DFT results

perovskite CaTiO3:Ga,F (1 Ga_Ti + 1 F_O per 8 f.u.), lowest arrangement found, stress-free, space group P1
functional: PBEsol
remark: not checked against measurements
lowest zone-centre optical mode frequency (40-atom cell, LO–TO splitting neglected): 85 cm⁻¹
highest long-wavelength optical phonon frequency (40-atom cell, no longitudinal-transverse splitting): 800 cm⁻¹

elementary step CH3CHC(O)CHC* + O* → CH3CC(O)CHC* + OH* on Ru(0001)
functional: harmonic transition-state theory on rev-vdW-DF2
remark: this method missed its lab check on barriers
lg(kf/s⁻¹) at 200 °C, site-normalised, unit coverages: -4.2
lg(kf/s⁻¹) at 300 °C, site-normalised, unit coverages: -1.0
lg(kf/s⁻¹) at 400 °C, site-normalised, unit coverages: 1.2
log10(k_rev/s⁻¹) at 300 °C, per site at unit coverages: 5.6

clean molybdenum (110) surface, full inhibitor layer of acetone (bound by acetone → C3H5O* + ½ H2), 1.54 nm² cell, 4.6 molecules per nm²
functional: r2SCAN+rVV10
diameter of the largest hole left once the weakest-bound molecule is removed: 2.8 Å
fractional surface coverage by the molecules' van der Waals spheres: 0.95
maximum opening diameter: 1.4 Å
mean top-atom height of the adsorbed molecules above the surface: 4.2 Å

clean a-HfO2 surface, tetrakis(ethylmethylamido)hafnium adsorbed, 1.19 nm² cell
functional: rev-vdW-DF2//r2SCAN+rVV10
remark: this method missed its lab check on desorption; crowded by its periodic images; one patch of a glass that a learned potential made; the adsorbed molecule has a nearly broken bond
energy change on adsorption of the intact molecule (negative if bound): -3.05 eV

polar orthorhombic (Pca21) ZrO2 with In on 6.25% of the cation sites and Ta on 6.25% of the cation sites, stress-free, one quasi-random Zr28In2Ta2O64 cell, lowest unconstrained path found for polarization reversal in 32 formula units
functional: PBEsol
remark: not checked against measurements
energy barrier to polarisation reversal, ΔEb: 37.9 meV per formula unit

amorphous SiO2 with 4.1 OH/nm², full inhibitor layer of pinacolborane (bound by HBpin + H* → BC6H12O2* + H2), 1.45 nm² cell, 2.8 molecules per nm²
functional: r2SCAN+rVV10
remark: one patch of a glass that a learned potential made; sensitive to the site; the slab has a lower form; this layer may not form
diameter of the largest hole left once the weakest-bound molecule is removed: 4.7 Å
fractional surface coverage by the molecules' van der Waals spheres: 0.91
maximum opening diameter: 1.2 Å
mean top-atom height of the adsorbed molecules above the surface: 4.7 Å

EI fragmentation BBr3(CO) + e⁻ → [CO]⁺ + BBr3 + 2e⁻ (gas phase)
functional: PBE0-D3(BJ)//ωB97X-D3(BJ)
remark: not checked against measurements
thermodynamic threshold energy at 0 K: 14.24 eV

the gas-phase reaction AsH2(OSiMe3) → AsH2 + OSiMe3
functional: CCSD(T)//PBE0-D3(BJ)
remark: not checked against measurements
bond dissociation energy at 298 K (as an enthalpy): 336.8 kJ mol⁻¹

gas-phase reaction ZnMe(CH2Ph) → ZnMe + CH2Ph
functional: ωB97M-V//PBE0-D3(BJ)
remark: this method missed its lab check
bond dissociation energy at 298 K (as an enthalpy): 253.7 kJ mol⁻¹
Gibbs free energy of reaction at 298 K and 1 bar: 209 kJ mol⁻¹
Gibbs free energy of reaction at 500 K and 1 bar: 176 kJ mol⁻¹
Gibbs free energy of reaction at 700 K and 1 bar: 143 kJ mol⁻¹

hydrolytic cleavage of the silicon–oxygen bond of the SiO2 model compound Si(OSiH3)2(OH)-OSiH3 by H2O in an aqueous medium, 3 further explicit waters, in pure water, associative path
functional: LC-ωPBE-D3(BJ)/SMD//B3LYP-D4
remark: this method missed its lab check; in ωB97M-V/SMD it lies below a neighboring minimum, so is no barrier from that side
G(TS2) − G(separated reactants) for H transfer at 25 °C: 74.4 kJ mol⁻¹
ΔG‡ for H transfer via TS3 measured from the separated reactants at 25 °C: 73.0 kJ mol⁻¹

rutile TiO2, (001) film clamped to the lattice of RuO2, space group P42/mnm, the ideal rutile cell's axes a ≤ b
functional: LDA
remark: the same calculation in r2SCAN+rVV10 missed its lab check; r2SCAN+rVV10 missed a lab check of how strain shifts anatase's soft mode; undoped rutile TiO2 comes out much too soft
a-axis soft-mode frequency: 151 cm⁻¹
frequency of the soft mode polarized along b: 151 cm⁻¹
ω_soft (E ∥ c): 159 cm⁻¹
fractional soft-mode contribution to ε_ion along a: 0.94
proportion of the ionic dielectric response along b arising from the soft phonon: 0.94
ratio of the soft-mode dielectric strength to the ionic permittivity along c: 1

ZrO2 (polar orthorhombic, No. 29) doped with Y and Ta on 6.25% and 6.25% of the cation sites respectively, clamped to the polar phase's (001) plane at -2% biaxial strain, in its own lowest orientation, one quasi-random Zr28Y2Ta2O64 cell
functional: r2SCAN+rVV10
average AIM (Bader) charge of Y: 2.25 e
average AIM (Bader) charge of Zr: 2.69 e
average AIM (Bader) charge of Ta: 3.03 e
average AIM (Bader) charge of O: -1.34 e

substrate-free 1L 2H-MoS2 with one N adatom
functional: dielectric-dependent range-separated hybrid r2SCAN
remark: the same atoms are lower as another defect; such values missed their lab check
trap level Et − Ev (0/+1): 0.55 eV
trap depth Ec − Et (0/+1): 2.21 eV
vacuum-aligned ε(+1/0): -6.11 eV
trap level Et − Ev (−1/0): 1.79 eV
trap depth Ec − Et (−1/0): 0.96 eV
vacuum-aligned ε(0/-1): -4.87 eV

CH2NH adsorbed on Si-terminated Mo3Si(110)
functional: RPBE//rev-vdW-DF2
remark: the same calculation in rev-vdW-DF2 missed its lab check
adsorption energy, with more negative values meaning stronger binding: -0.93 eV
formation energy (gas-phase references: CH4, NH3, H2): 1.52 eV

the reaction MoCl4(g) + 4 SiH3Cl(g) → MoSi2(s) + 2 SiCl4(g) + 6 H2(g)
functional: ωB97M-V with measured sublimation enthalpies and rev-vdW-DF2's formation energy of the solid
remark: this method missed its lab check
reaction enthalpy ΔH at T = 298 K: -5.67 eV

gas-phase dissociation Co(NH2)(chd) → Co(NH2) + chd, chd: 1,3-cyclohexadiene
functional: ωB97M-V//ωB97X-D3(BJ)
remark: not checked against measurements; a ground state's spin is unsure; spin-contaminated
energy required to break the bond at T = 0 K: 1.70 eV

dissociation of gaseous SiF3(NH2)⁻ into SiF3 and NH2⁻
functional: ωB97M-V//ωB97X-D3(BJ)
remark: not checked against measurements; the ion is at best metastable; a dipole-bound anion wouldn't show in this basis
ΔE_diss(0 K): 3.64 eV

otherwise H-covered Si(001)-2×1, reaction Si2H5* + H* → SiH2* + SiH4(g) (elimination from an adsorbed fragment; the group's SiH3 leaves with the other site's H) at neighbouring atoms of two dimers in one row (Si-Si2H5 and Si-H), 2.36 nm² cell
functional: rev-vdW-DF2//r2SCAN+rVV10
remark: not checked against measurements
activation energy: 2.48 eV
activation energy of the reverse reaction starting from the adsorbed products: 1.57 eV

the aqueous cleavage of the Si-O bond of Si(CH3)2(OH)-OSiH3 (a cluster model of a low-k organosilicate) by OH⁻, 3 further explicit waters, etchant at 1 mol/L, associative path
functional: ωB97M-V/SMD//B3LYP-D4
remark: this method missed its lab check
in vacuo electronic energy contribution to the free energy of activation at 25 °C: 42.4 kJ mol⁻¹
continuum solvation correction ΔΔG_solv to the free-energy barrier at 25 °C: 13.9 kJ mol⁻¹
zero-point component ΔE_ZPE of the Gibbs activation energy at 25 °C: -1.4 kJ mol⁻¹
ΔH‡_thermal (25 °C, excl. ZPE): -3.7 kJ mol⁻¹
entropy correction (-TΔS) to the Gibbs activation energy at 25 °C: 10.1 kJ mol⁻¹

gas-phase reaction GeH2(OH2) → GeH2 + H2O
functional: a collision-limit estimate on ωB97M-V//PBE0-D3(BJ)
remark: not checked against measurements
log10 of an upper bound on the high-pressure rate constant in s⁻¹ at 200 °C: 10.4
log10 of an upper bound on the high-pressure rate constant in s⁻¹ at 300 °C: 11.3
log10 of an upper bound on the high-pressure rate constant in s⁻¹ at 400 °C: 12.0

amorphous InGaZnO4 (a-InGaZnO4), Ga atom (bonded to 4 O; 3.65 Å from the defect) at interstitial H (charge -1; as H on metal; nearest metals Zn at 1.7 Å, Zn at 1.8 Å, Ga at 3.0 Å, Ga at 3.0 Å and Zn at 3.2 Å)
functional: r2SCAN
remark: not checked against measurements; a learned potential made the glass; usually not the lowest form at this charge; without the cell's charged background, about 0.2 eV higher per unit of positive charge; with the core hole its sign may differ
initial-state Ga 1s core-level binding energy shift relative to the Ga average in the defect-free film: 0.04 eV
initial-state chemical shift of the Ga 1s XPS binding energy from the same atom's defect-free value: -0.11 eV

reaction Rh(C2H4)2Cp(g) + 2 AlH(CH3)2(g) → RhAl(s) + AlCp(g) + 1/3 CH2CHCCH(g) + 2 C2H4(g) + H2(g) + 8/3 CH4(g)
functional: CCSD(T) with measured sublimation enthalpies and rev-vdW-DF2's formation energy of the solid
reaction enthalpy ΔH at T = 298 K: -2.37 eV

B-tantalum(V) oxide, carbon at an interstitial site (C(i))
functional: DD-RSH-CAM
remark: a lower state may be missing; a charge may not be stable; this method missed its lab check
trap level Et − Ev (−1/0): 4.59 eV
trap depth Ec − Et (−1/0): 1.07 eV
trap level Et − Ev (−2/−1): 4.82 eV
trap depth Ec − Et (−2/−1): 0.84 eV

reaction Ir(acac)2* → Ir(acac)* + acac* on Si-terminated IrSi(011) (axes b < a < c), acac: acetylacetonate
functional: rev-vdW-DF2
remark: this method missed its lab check
activation energy from the adsorbed reactant: 0.51 eV